First-principles data

MACE-MPA-0+D3(BJ) (machine-learned potential) gives O4 Te1 Zr1 [#65] a formation energy of -2.3 eV/atom. PET-OMat-S (machine-learned potential) gives Hf2 N5 Ru2 V1 [#139] (remark: without LO-TO splitting) a highest zone-center phonon of 622 cm-1.